Simulation summary

r2SCAN meta-GGA run on Y2CrPt3Si4 (P-4m2), neutral Y-on-Pt antisite (4-fold site), 30-atom cell, from the pure elements finished: formation energy = 3.51 eV